Calculated properties

compound & symmetry & system & theory & result & lab value \\
\hline
Y3AlC & Pm-3m, cubic & - & r2SCAN meta-GGA & calculated density 4.348 g/cm³; mean distance to the closest neighbouring atom 2.646 Å; a-axis lattice constant 4.888 Å; mean separation ⟨d⟩ between aluminum and its 12 closest neighbors 3.456 Å & a = 4.878 Å (cubic antiperovskite) \\
NaAgCl2 & P4/mmm, tetragonal & 1/1 superlattice & r2SCAN meta-GGA & calculated density 3.909 g/cm³; mean distance to the closest neighbouring atom 2.773 Å; a-axis lattice constant 3.931 Å; c lattice constant 5.547 Å; mean separation ⟨d⟩ between silver and its 6 closest neighbors 2.777 Å; mean separation ⟨d⟩ between sodium and its 6 closest neighbors 2.777 Å & - \\
SrCaFe2O4 & P4/mmm & 1 + 1 superlattice & DFT (PBEsol) & calculated density 5.213 g/cm³; mean distance to the closest neighbouring atom 2.065 Å; a-axis lattice constant 3.817 Å; c lattice constant 6.633 Å; mean separation ⟨d⟩ between strontium and its 8 closest neighbors 2.603 Å; mean separation ⟨d⟩ between calcium and its 8 closest neighbors 2.456 Å & - \\
PbSiSn2 & R3m, rhombohedral & - & DFT (PBEsol) & calculated density 6.106 g/cm³; mean distance to the closest neighbouring atom 2.677 Å; a-axis lattice constant 4.462 Å; c lattice constant 22.37 Å; mean separation ⟨d⟩ between tin and its 4 closest neighbors 2.759 Å & - \\
MoWAl2N4 & P3m1, trigonal & 1/1 superlattice & DFT (PBEsol) & calculated density 7.308 g/cm³; mean distance to the closest neighbouring atom 1.903 Å; a-axis lattice constant 2.984 Å; c lattice constant 11.48 Å; mean separation ⟨d⟩ between tungsten and its 4 closest neighbors 2.082 Å; mean separation ⟨d⟩ between molybdenum and its 4 closest neighbors 2.050 Å & - \\
SnGeS2Se2 & P3m1, trigonal & 1/1 superlattice & PBE+D3(BJ) & calculated density 5.109 g/cm³; mean distance to the closest neighbouring atom 2.567 Å; a-axis lattice constant 3.636 Å; c lattice constant 11.73 Å; mean separation ⟨d⟩ between tin and its 6 closest neighbors 2.626 Å; mean separation ⟨d⟩ between germanium and its 6 closest neighbors 2.535 Å & - \\
HfTiO4 & Pmma, orthorhombic & 2/2 superlattice & DFT (PBE) & calculated density 6.214 g/cm³; mean distance to the closest neighbouring atom 1.996 Å; a-axis lattice constant 3.920 Å; lattice constant b 3.904 Å; c lattice constant 10.14 Å; mean separation ⟨d⟩ between titanium and its 6 closest neighbors 1.988 Å & HfTiO4 (Pbcn): density = 7.21 g/cm³ \\
Sn4SSe3 & Pm, monoclinic & - & rev-vdW-DF2 & calculated density 5.804 g/cm³; mean distance to the closest neighbouring atom 2.740 Å; a-axis lattice constant 4.426 Å; lattice constant b 4.158 Å; c lattice constant 11.57 Å; lattice parameter β (conventional cell) 90.05 ° & - \\
TiWV2O8 & P2, monoclinic & 2/2 superlattice & r2SCAN meta-GGA & calculated density 6.075 g/cm³; mean distance to the closest neighbouring atom 1.904 Å; a-axis lattice constant 4.547 Å; lattice constant b 11.08 Å; c lattice constant 5.008 Å; lattice parameter β (conventional cell) 90.18 ° & - \\
Si3Sn & P3m1 & - & r2SCAN meta-GGA & calculated density 3.586 g/cm³; mean distance to the closest neighbouring atom 2.423 Å; a-axis lattice constant 4.027 Å; c lattice constant 6.693 Å; mean separation ⟨d⟩ between silicon and its 4 closest neighbors 2.461 Å & - \\
Mo2S3Se & P3m1, trigonal & - & PBE+D3(BJ) & calculated density 5.694 g/cm³; mean distance to the closest neighbouring atom 2.421 Å; a-axis lattice constant 3.179 Å; c lattice constant 12.23 Å; mean separation ⟨d⟩ between molybdenum and its 6 closest neighbors 2.432 Å & - \\
Cd4TeSSe2 & P2/m & 2 + 2 superlattice & DFT (PBE) & calculated density 6.331 g/cm³; mean distance to the closest neighbouring atom 2.708 Å; a-axis lattice constant 7.425 Å; lattice constant b 4.036 Å; c lattice constant 13.59 Å; lattice parameter β (conventional cell) 98.66 ° & - \\
BaSrTiRuO6 & P4/mmm, tetragonal & 2/2 superlattice & DFT (PBE) & calculated density 6.140 g/cm³; mean distance to the closest neighbouring atom 2.146 Å; a-axis lattice constant 3.983 Å; c lattice constant 16.02 Å; mean separation ⟨d⟩ between strontium and its 12 closest neighbors 2.794 Å; mean separation ⟨d⟩ between barium and its 12 closest neighbors 2.850 Å & - \\
SnPtS2SeTe & Pm, monoclinic & 1/1 superlattice & DFT (PBEsol) & calculated density 7.175 g/cm³; mean distance to the closest neighbouring atom 2.499 Å; a-axis lattice constant 5.475 Å; lattice constant b 3.800 Å; c lattice constant 6.502 Å; lattice parameter β (conventional cell) 90.21 ° & - \\
KLiTaNbO6 & R3, rhombohedral & 2/2 superlattice & DFT (PBEsol) & calculated density 5.594 g/cm³; mean distance to the closest neighbouring atom 1.996 Å; a-axis lattice constant 5.543 Å; c lattice constant 27.84 Å; mean separation ⟨d⟩ between niobium and its 3 closest neighbors 1.899 Å; mean separation ⟨d⟩ between tantalum and its 3 closest neighbors 1.904 Å & - \\
CrMoN2 & P3m1, trigonal & 2/2 superlattice & DFT-LDA & calculated density 8.371 g/cm³; mean distance to the closest neighbouring atom 2.054 Å; a-axis lattice constant 2.745 Å; c lattice constant 10.70 Å; mean separation ⟨d⟩ between molybdenum and its 6 closest neighbors 2.131 Å; mean separation ⟨d⟩ between chromium and its 6 closest neighbors 2.018 Å & - \\
Sn3Ge & P-4m2, tetragonal & - & DFT (PBEsol) & calculated density 5.616 g/cm³; mean distance to the closest neighbouring atom 2.712 Å; a-axis lattice constant 4.473 Å; c lattice constant 6.336 Å; mean separation ⟨d⟩ between germanium and its 4 closest neighbors 2.682 Å & - \\
Mg6SSe5 & Cm & - & r2SCAN meta-GGA & calculated density 3.101 g/cm³; mean distance to the closest neighbouring atom 2.521 Å; a-axis lattice constant 7.214 Å; lattice constant b 12.50 Å; c lattice constant 7.214 Å; lattice parameter β (conventional cell) 109.4 ° & - \\
HfZrSe2Te2 & C2/m, monoclinic & 2/2 superlattice & PBE+D3(BJ) & calculated density 7.078 g/cm³; mean distance to the closest neighbouring atom 2.733 Å; a-axis lattice constant 14.19 Å; lattice constant b 3.819 Å; c lattice constant 13.13 Å; lattice parameter β (conventional cell) 115.8 ° & - \\
AlGaN2 & P-4m2, tetragonal & 2/2 superlattice & r2SCAN meta-GGA & calculated density 4.753 g/cm³; mean distance to the closest neighbouring atom 1.912 Å; a-axis lattice constant 3.138 Å; c lattice constant 8.850 Å; mean separation ⟨d⟩ between aluminum and its 4 closest neighbors 1.897 Å; mean separation ⟨d⟩ between gallium and its 4 closest neighbors 1.943 Å & - \\
ZrBr4 & P2/c & - & PBE+D3(BJ) & calculated density 4.221 g/cm³; mean distance to the closest neighbouring atom 2.553 Å; a-axis lattice constant 6.682 Å; lattice constant b 7.806 Å; c lattice constant 6.534 Å; lattice parameter β (conventional cell) 108.5 ° & ZrBr4 (cubic, Pa-3): density = 3.98 g/cm³ (298 K) \\
Co2NiPdSi3Ge & Pm, monoclinic & 1/1 superlattice & DFT (PBE) & calculated density 7.004 g/cm³; mean distance to the closest neighbouring atom 2.315 Å; a-axis lattice constant 5.367 Å; lattice constant b 3.231 Å; c lattice constant 6.014 Å; lattice parameter β (conventional cell) 90.67 ° & - \\
Ta2SnSiC4 & P3m1 & 3 + 3 superlattice & DFT (PBEsol) & calculated density 8.509 g/cm³; mean distance to the closest neighbouring atom 2.031 Å; a-axis lattice constant 3.329 Å; c lattice constant 33.95 Å; mean separation ⟨d⟩ between silicon and its 4 closest neighbors 1.968 Å; mean separation ⟨d⟩ between tin and its 4 closest neighbors 2.156 Å & - \\
TaVNb2C2N2 & Pm, monoclinic & 1/1 superlattice & DFT (PBEsol) & calculated density 9.357 g/cm³; mean distance to the closest neighbouring atom 2.176 Å; a-axis lattice constant 5.063 Å; lattice constant b 2.805 Å; c lattice constant 5.870 Å; lattice parameter β (conventional cell) 90.03 ° & - \\